Computed values

crystal  symmetry  functional  remark  mixing energy relative to In3AlN2P2 and In3AlN2Sb2 in the Cm structure [meV per atom]
monoclinic In3AlN2SbP  Cm  PBEsol  doubtful: the cell and its end members may not have kept one structure  34.28